Computed values

We ran PBEsol+D3(BJ) on CaMg3 (space group P63/mmc) and found that its DOS within ~0.2 eV of EF is 0.624 states/eV per atom.
When the (010) surface of Si2GeN4 (space group P21/m) (7.4 Å film) is calculated with r²SCAN, the E_vac − E_CBM is 4.68 eV.
We ran SOGGA on the neutral gallium self-interstitial in orthorhombic Al₂Ga₃InP₆ (space group C222, No. 21) (24-atom host supercell, chemical potentials taken from the elemental phases) (remark: doubtful: it includes the strain energy of another functional's geometry) and found that its defect formation energy is 3.02 eV.
We ran AM05 on a (010)-oriented surface of orthorhombic Ca₂CdSb₂ (space group Pnma, No. 62) (t_film = 9.2 Å) (remark: doubtful: it includes the strain energy of another functional's geometry) and found that its surface energy σ is 0.79 J/m2.
We ran r2SCAN+D3(BJ) on nitrogen replacing sulfur (site 2 of 4) in trigonal HfS₂Se₂Ti (space group P3m1, No. 156) (1/12 substitution) and found that its cell parameter a is 3.560 Å, its c-axis length is 23.89 Å, its average distance from the impurity site to the 3 nearest atoms is 2.030 Å and its volumetric strain based on volume per atom is -1.437 %.
Experiment gives W (Pm-3n) a band gap of 0 eV (β, a metal, no gap). When A15 tungsten is calculated with HSE12s, the calculated energy band gap is 0.00 eV.
We ran r²SCAN on a neutral sulfur monovacancy (site 1 of 3) in orthorhombic CdSSeZn (space group Pmm2, No. 25) (24-atom host supercell, chemical potentials taken from the elemental phases) and found that its defect formation energy is 3.18 eV.
When a neutral oxygen interstitial in hexagonal N₄Ta₃V (space group P-6m2, No. 187) (32-atom host supercell, chemical potentials taken from the elemental phases) is calculated with BLYP (remark: doubtful: it includes the strain energy of another functional's geometry), the defect formation energy is 5.69 eV.
When Zn substituting for Al (site 2 of 3) in Ga2Al3PAs4 (space group R3m) (1 in 21) is calculated with N12 (remark: doubtful: it includes the strain energy of another functional's geometry), the substitution energy is 1.07 eV.
We ran PET-OMat-S (machine-learned potential) on a neutral hydrogen interstitial in trigonal Ag₂Ge₂LaSr (space group P-3m1, No. 164) (24-atom host supercell, chemical potentials taken from the elemental phases) and found that its defect formation energy is -0.16 eV.
We ran MS1 on a neutral sulfur monovacancy (site 2 of 3) in monoclinic Pb₄S₃Se (space group P2/m, No. 10) (32 atoms/cell) and found that its calculated widest band gap in the vicinity of the Fermi level is 0.202 eV and its calculated E_LUMO − E_HOMO is 0.202 eV.
When rhombohedral AsBa₃ (space group R-3m, No. 166) is calculated with HSE06 (remark: doubtful: it includes the strain energy of another functional's geometry), the formation enthalpy is -0.75 eV per atom.
We ran AM05 on a (110)-oriented surface of tetragonal FeGa₄Rh₅ (space group P4/mmm, No. 123) (t_film = 8.4 Å) and found that its work function φ is 4.66 eV.
We ran HSE06 on a (100)-oriented surface of monoclinic As₃GaIn₄P₂ (space group C2, No. 5) (t_film = 14.0 Å) and found that its ionization potential is 4.80 eV.
We ran LDA on neutral ruthenium on the platinum site in tetragonal Pt₂RuSc₃ (space group P4/mmm, No. 123) (24 atoms/cell) and found that its DOS within ~0.4 eV of EF is 0.411 states/eV per atom.
When monoclinic Co₂Ni₇Pt₂ (space group C2/m, No. 12) is calculated with optPBE-vdW (remark: doubtful: it includes the strain energy of another functional's geometry), the formation enthalpy is -0.02 eV per atom.
When the (11-20) surface of SrPb2Te3 (space group P-3m1) (6.9 Å film) is calculated with r²SCAN, the ionization potential is 4.33 eV.
We ran r²SCAN on a neutral hydrogen interstitial in orthorhombic IrNb₆W (space group Amm2, No. 38) (32-atom host supercell, chemical potentials taken from the elemental phases) and found that its defect formation energy is -0.13 eV.
We ran r²SCAN on the (101) surface of CrIr (space group P4/mmm) (6.4 Å film) and found that its magnetic moment per atom is 1.40 μ_B/atom.
When niobium replacing molybdenum (site 1 of 2) in α-nickel molybdate (space group C2/m, No. 12) (1/4 substitution) is calculated with PBEsol, the total spin moment ms of the cell is 7 μB and the largest single-site spin moment (m_max) is 1.496 μB.
When zinc replacing gallium (site 3 of 3) in monoclinic Cu₆Ga₆Y (space group C2/m, No. 12) (1/12 substitution) is calculated with PBEsol, the DOS within ~0.4 eV of EF is 0.261 states/eV per atom.
When a (100)-oriented surface of monoclinic GaPt₂Zr₂ (space group C2/c, No. 15) (t_film = 8.8 Å) is calculated with r2SCAN+SOC (remark: doubtful: it includes the strain energy of another functional's geometry), the surface energy σ is 1.95 J/m2.
When a (11-20)-oriented surface of rhombohedral AgBPdPt (space group R3m, No. 160) (t_film = 7.7 Å) is calculated with r2SCAN+SOC, the work function φ is 4.86 eV.
When neutral arsenic on the silicon site (site 1 of 2) in tetragonal AsSi₅Y₈ (space group I-4, No. 82) (28-atom host supercell, chemical potentials taken from the elemental phases) is calculated with OFR2 (remark: doubtful: it includes the strain energy of another functional's geometry), the defect formation energy is -1.36 eV.
We ran HSE06+D3(BJ) on scandium replacing titanium in trigonal S₆SnTiZr (space group P3m1, No. 156) (1/4 substitution) and found that its calculated E_LUMO − E_HOMO is 0.000 eV.
We ran HSE06 on cubic CuMo₆Pt (space group Pm-3, No. 200) and found that its mean atomic volume is 14.9 Å³/atom.
We ran LDA on the (110) surface of Y2IrNi (space group Fm-3m) (11.9 Å film) (remark: doubtful: it includes the strain energy of another functional's geometry) and found that its surface energy σ is 1.43 J/m2.
We ran HSE06 on aluminum replacing germanium in monoclinic GeLaPtSi (space group P2₁/m, No. 11) (1/8 substitution) and found that its DOS within ~0.4 eV of EF is 0.306 states/eV per atom.
We ran PBEsol on a (11-20)-oriented surface of trigonal Cl₆IrMgRb (space group P312, No. 149) (t_film = 9.4 Å) and found that its E_vac − E_CBM is 5.25 eV.
When a neutral Zr vacancy (next to 3 Pd, 12 Zn and 1 Zr) in Zr3PdZn8 (space group Cm) (36-atom cell) is calculated with PBEsol, the DOS within ~0.4 eV of EF is 0.604 states/eV per atom.
When iridium replacing germanium in monoclinic zirconium germanate (space group C2/c, No. 15) (1/4 substitution) is calculated with HSE06, the cell parameter a is 7.129 Å, the lattice constant b is 10.48 Å, the c-axis length is 5.006 Å, the average distance from the impurity site to the 4 nearest atoms is 1.957 Å and the volumetric strain based on volume per atom is 1.529 %.
When iron replacing ruthenium in tetragonal C₂MnRuY (space group I-4m2, No. 119) (1/5 substitution) is calculated with SOGGA (remark: doubtful: it includes the strain energy of another functional's geometry), the substitution energy is -1.03 eV.